r2SCAN+rVV10//rev-vdW-DF2 predicts that Mo(PhMe)2 adsorbed on Mo(110) (remark: the same calculation in rev-vdW-DF2 missed its lab check on binding energies) has a harmonic free energy of adsorption at 10 Pa (200 °C) of -1.10 eV, a harmonic free energy of adsorption at 10 Pa (300 °C) of -0.83 eV and a harmonic free energy of adsorption at 10 Pa (400 °C) of -0.56 eV.

PBEsol predicts that Niᵢ migration in carbon (Fd-3m) (path: the lowest for long-range travel, charge 0) has a migration barrier of 0.28 eV.

transition-state theory on ωB97M-V//r2SCAN+rVV10 gives the reaction [C5H5N]H* + HfCl4 → [C5H5N]HfCl3* + HCl at a full inhibitor layer of pyridine (bound by pyridine + H* → C5H6N*; 1.4 per nm²), less one molecule per cell, on a-TiO₂ with a surface OH coverage of 4.1 per nm² (1.46 nm² supercell, gas pressure 10 Pa) (remark: not checked against measurements; one patch of a glass that a learned potential made; with estimated vibrations) a log10 of the rate constant of the reaction from the adsorbed state in s⁻¹ (250 °C) of -15.9.

r2SCAN+rVV10 predicts that an N atom (in a molecule with no bond to the surface; bonded to N and C; accepting an H bond from O) of intact adsorbed benzotriazole on silanol-terminated SiO₂ (α-cristobalite, (101) face) with 4.9 single ≡Si–OH sites per nm² (surface concentration Γ = 0.61 nm⁻²) has a bond length N-N of 1.30 Å, a bond length N-C of 1.37 Å, a hydrogen-bond length from H to its acceptor (accepted from O) of 1.69 Å and a height above the adsorbate-free surface's top heavy atom of 1.6 Å.

PBEsol (partly with r2SCAN force constants) + Boltzmann transport (3- and 4-phonon and isotope scattering) gives ZnTe (F-43m) (300 K, relaxation-time approximation) a phonon frequency (below which 10% of the heat is carried) of 0.55 THz, a phonon frequency (below which 50% of the heat is carried) of 0.90 THz and a phonon frequency (below which 90% of the heat is carried) of 2.1 THz.

r2SCAN ΔSCF on r2SCAN+rVV10 geometries gives an O atom (in C5MoO5; bonded to C, and to W of the surface) of the adsorbed product of the step Mo(CO)6 → Mo(CO)5* + CO* on clean W(110) surface (surface concentration Γ = 0.88 nm⁻²) (remark: its lab check passed, but had no case like this; the product may have lower forms) a core-level O 1s binding energy (from the Fermi level, calibrated to one measured line) of 530.69 eV.

r2SCAN+rVV10 predicts that Ni adatom on freestanding 1H-MoS₂ (monolayer, ε = 6% biaxial tension) with one S vacancy on each side, nearest to each other (at its adsorption site) has a Bader charge of Ni of -0.50 e, a Hirshfeld moment of Ni of 0.03 μB, a net spin moment of 2 μB and a shortest Ni-Mo distance of 2.28 Å.

rev-vdW-DF2 gives CH₂CH* → CH₂C* + H* on Ru(10-15) (remark: not checked against measurements) a reaction energy (each species adsorbed separately) of -0.65 eV.

HSE06 on r2SCAN geometries gives Te substituting for N at the I2 intrinsic stacking fault on (0001) in gallium mononitride (P6₃mc) (charge state +1) (remark: not checked against measurements) a segregation energy (on the site nearest the fault plane, negative if bound, from the side of the polar fault on which the guest's energy is lower) of -0.060 eV and a segregation energy (on the lowest site near the fault, negative if bound, from the side of the polar fault on which the guest's energy is lower) of -0.060 eV.

r2SCAN+rVV10 gives the reaction P-O + H2O → P-OH + H-O of one molecule with one P-O bond in phosphosilicate glass (P/Si molar ratio 0.125, simulated as Si₃₂P₄O₇₄) (at a representative 1.54 Å P–O bond, attacked P coordinated by 4 O, leaving O by 1 P and 1 Si, P–O–Si angle 157°) (remark: not checked against measurements; the glass is a bond-switching model; other bonds change too) an energy of the molecule beside the bond before it reacts (relative to the free gas and the empty glass) of 0.22 eV.

HSE06-D3(BJ)//r2SCAN+rVV10 gives the reaction O-[C3H9Si]* + MoO2Cl2 → O-MoOCl2(O[C3H9Si])* at a full inhibitor layer of (dimethylamino)trimethylsilane (bound by SiMe3(NMe2) + H* → SiC3H9* + C2H7N; 2.7 per nm²), less one molecule per cell, on amorphous WO3 with 4.1 OH per nm² (a model of tungsten's native oxide) (1.46 nm² cell) (remark: not checked against measurements; one patch of a glass that a learned potential made) a transition-state energy (relative to the separated reactants) of 0.72 eV, an activation barrier (from the adsorbed state) of 1.61 eV and a reaction energy (from the separated reactants to the adsorbed products) of -0.66 eV.

r2SCAN predicts that a Ga atom (bonded to 5 O; 3.71 Å from the defect) at an O vacancy (charge 0; the missing O was bonded to 3 Ga; nearest metals Ga at 1.5 Å, Ga at 1.6 Å, Ga at 2.5 Å, Ga at 3.3 Å and Ga at 3.3 Å) in amorphous Ga2O3 (remark: not checked against measurements; a learned potential made the glass; with the core hole its sign may differ) has an initial-state Ga 1s binding-energy shift (relative to its element's mean in the defect-free film) of 0.18 eV and an initial-state Ga 1s binding-energy shift (relative to the same atom without the defect) of 0.09 eV.

r2SCAN gives a Ga atom (bonded to 4 O at 1.82 to 1.85 Å) in low-density amorphous InGaZnO₄ (4.75 g/cm³) (quenched, defect-free, sample ID 6) (remark: such values missed their lab check; a learned potential made the glass) a quadrupole coupling C_Q of ⁷¹Ga of 10.1 MHz and a field-gradient asymmetry η of 0.54.

r2SCAN on HSE06 geometries predicts that Zn on Si's site in diamond cubic Si (Fd-3m) (charge 0, spin 1, about C3v symmetry) (remark: the ground state is unsure; sensitive to the k-mesh) has a net spin on all the Si atoms of 1.79 electrons and a net spin on all the Zn atoms of 0.21 electrons.

r2SCAN+rVV10 predicts that an epitaxial Mg film lattice-matched in plane to bare cubic TaN(100) (1 atomic layer) (remark: depends on the slab's thickness, as the crystal is unstable; a soft, vacancy-free slab, unlike the real crystal; the slab's layers can slide, which moves energies by 0.2 eV) has a work function of 3.57 eV, a shortest distance from the first layer to substrate N of 2.16 Å and a magnitude of the top layer's Hirshfeld spin moment per atom of 0.00 μB.

HSE06 predicts that free-standing 2H-WS₂ monolayer containing Ta_W beside V_S has a most stable charge with Fermi level in mid gap of -1 e, a highest stable charge of 0.00 e and a lowest stable charge of -1 e.

r2SCAN predicts that Al at the [001] Σ13 (510) symmetric tilt grain boundary in fcc Cu (ground-state solute position, one solute per 0.98 nm² of boundary) has a shortest Al-Cu distance from the solute of 2.59 Å, a Bader charge of the Al solute of 1.30 e and a Voronoi volume of the Al solute of 14.8 Å³.

transition-state theory on PBE0-D3(BJ) gives the gas-phase reaction PH2(vinyl) → PH3 + C2H2 (remark: not checked against measurements) a log10 of the high-pressure rate constant in s⁻¹ (200 °C) of -21.6, a log10 of the high-pressure rate constant in s⁻¹ (300 °C) of -15.5 and a log10 of the high-pressure rate constant in s⁻¹ (400 °C) of -11.2.

r2SCAN+rVV10 predicts that the noncentrosymmetric orthorhombic Pca2₁ polymorph of HfO₂ ((101) film at +1% in-plane biaxial strain, single-domain switching, cross-plane oxygen motion through Pbcm) (remark: not checked against measurements) has a switching barrier of 186.3 meV per formula unit, a spontaneous polarization (half the charge switched along c) of 69.2 μC/cm² and a spontaneous polarization (normal to the film) of 49.3 μC/cm².

LAK on r2SCAN geometries predicts that a Zn atom (bonded to 5 O; to 4 O without the defect; 3.38 Å from the defect) at interstitial H (charge +1; as a hydroxyl; nearest metals Ga at 2.3 Å, Ga at 2.4 Å, Ga at 2.5 Å, Ga at 2.5 Å and Ga at 3.1 Å) in amorphous gallium zinc oxide with an atomic Ga:Zn ratio of 5:1 (remark: such values missed their lab check; a learned potential made the glass; the sign means little, as η is near 1) has a quadrupole coupling C_Q of ⁶⁷Zn of -18.7 MHz.

collision-limit rate theory on ωB97M-V//ωB97X-D3(BJ) gives the protonolysis reaction InF₃(g) + N₂H₄(g) → In(NH₂NH)F₂(g) + HF(g) (remark: this method missed its lab check on rates; no saddle was found, and the real rate may be far lower; the pair may be trapped as a complex) a log10 of an upper bound on the rate constant in cm³ molecule⁻¹ s⁻¹ (100 °C, high-pressure limit) of -13.5, a log10 of an upper bound on the rate constant in cm³ molecule⁻¹ s⁻¹ (200 °C, high-pressure limit) of -12.6, a log10 of an upper bound on the rate constant in cm³ molecule⁻¹ s⁻¹ (300 °C, high-pressure limit) of -11.9 and a log10 of an upper bound on the rate constant in cm³ molecule⁻¹ s⁻¹ (400 °C, high-pressure limit) of -11.5.

B3LYP-D4/C-PCM predicts that the intermediate in the aqueous cleavage of the Si-Ge bond of SiH(GeH3)(OH)-GeH3 (a cluster model of SiGe) by water (3 further explicit waters, in pure water, direct path with no adduct; at this point: with the bond broken and a new group on the center) has a Si-Ge distance (bond to the leaving group) of 4.106 Å.

HSE06 on r2SCAN geometries gives an O atom (bonded to 2 In and 1 Ga; to 1 In, 1 Ga and 1 Zn without the defect; 2.47 Å from the defect) at interstitial H (charge -1; as a hydroxyl; nearest metals In at 2.6 Å, Ga at 2.6 Å, In at 2.6 Å, Ga at 2.9 Å and Ga at 3.3 Å) in amorphous In-Ga-Zn oxide (In:Ga:Zn = 1:2:1) (remark: such values missed their lab check; a learned potential made the glass; metals trap two of the electrons, and in HSE06 such forms are almost never as stable as charge +1; includes a lasting rearrangement of the glass) a quadrupole coupling C_Q of ¹⁷O of -3.60 MHz.

r2SCAN on r2SCAN+rVV10 geometries predicts that intact adsorbed acetylacetone (enol) on amorphous Al₂O₃ surface at a coverage of 7.2 OH per nm² (surface concentration Γ = 0.90 nm⁻²) (remark: one small patch, and a learned potential made the glass; the surface is metastable, as it has a lower form) has a shift of the vacuum level by the adsorbate (relative to the adsorbate-free surface) of -0.78 eV.

binary-encounter-Bethe (BEB) theory on Hartree-Fock orbitals with an ωB97M-V threshold predicts that gaseous InH(NH2)2 (name: diamidohydridoindium) (remark: not checked against measurements) has an electron-impact ionization rate coefficient (Maxwellian electrons, kT = 2 eV) of 3.2e-16 m³/s, an electron-impact ionization rate coefficient (Maxwellian electrons, kT = 3 eV) of 2.3e-15 m³/s, an electron-impact ionization rate coefficient (Maxwellian electrons, kT = 5 eV) of 1.4e-14 m³/s and an electron-impact ionization rate coefficient (Maxwellian electrons, kT = 10 eV) of 6.8e-14 m³/s.

harmonic transition-state theory on optB88-vdW//rev-vdW-DF2 predicts that the reaction NbCp2* → Nb(Cp)* + (Cp)* on Si-terminated NbSi2(10-12) (remark: the same calculation in rev-vdW-DF2 missed its lab check on barriers) has a log10 of the forward rate constant in s⁻¹ (200 °C) of 11.5, a log10 of the forward rate constant in s⁻¹ (300 °C) of 11.9, a log10 of the forward rate constant in s⁻¹ (400 °C) of 12.1 and a log10 of the backward rate constant in s⁻¹ (300 °C, per site at unit coverages) of 1.4.

RPBE gives the •Ge≡Ge3 defect near the HfO₂/Ge(001) interface (0.7 Å into the Ge from interface 2, the lower (001) face of Ge against HfO2, total charge 0, reaction: Ge• + H2 → Ge-H + H) (remark: one path at one site in one model; the released atom ends up bonded, not free; an end point may not be fully relaxed; more than one step, with one saddle converged; the path dips below its end; not checked against measurements) a reverse barrier of 0.49 eV.

r2SCAN+rVV10 predicts that wurtzite-structure ZnO with 33.3% of its cation sites occupied by Mg ((0001)-oriented film at 0% biaxial strain, single Zn₃₂Mg₁₆O₄₈ special quasirandom structure, monodomain) has a clamped-ion piezoelectric constant e33 of -0.49 C/m², an internal-strain part of the piezoelectric constant e33 of 1.93 C/m² and a clamped-ion elastic constant C33 of 294 GPa.

DD-PBE0 on HSE06 geometries predicts that Si on C's site next to interstitial H in 4H-SiC (P63mc) (4H polytype, charge 0, spin 1/2, on the hexagonal site of C, about Cs symmetry, nucleus: Si with 4 C at 1.87 to 1.89 Å, 6.48 Å from the atom with the most spin) (remark: this charge is never the stable one; the isotropic part lacks core polarization) has an isotropic ²⁹Si hyperfine coupling a of -19.5 MHz and an axial ²⁹Si hyperfine coupling b (A∥ = a + 2b) of -1.51 MHz.

rev-vdW-DF2 gives the reaction CH3C* + O* → CH2C* + OH* on Rh(111) (remark: not checked against measurements) a reaction energy (each species adsorbed separately) of 0.52 eV.

a collision-limit estimate on ωB97M-V//PBE0-D3(BJ) predicts that the gas-phase reaction Mg(OtBu)2 → Mg(OtBu) + OtBu (remark: not checked against measurements) has a log10 of an upper bound on the high-pressure rate constant in s⁻¹ (200 °C) of -25.7, a log10 of an upper bound on the high-pressure rate constant in s⁻¹ (300 °C) of -17.9 and a log10 of an upper bound on the high-pressure rate constant in s⁻¹ (400 °C) of -12.4.

HSE06 predicts that interstitial O in amorphous In-Ga-Zn oxide (In:Ga:Zn = 5:1:6) (at a site where it rests at charge 0 as a peroxide ion, with O bonded to Ga at 1.88 Å, Zn at 1.98 Å, and O bonded to Zn at 1.98 Å, Zn at 2.01 Å) (remark: a learned potential made the glass; not checked against measurements, and a related check on crystals missed; one site in one model; includes a lasting rearrangement of the glass) has a transition level above valence band (0/-2) of 1.42 eV.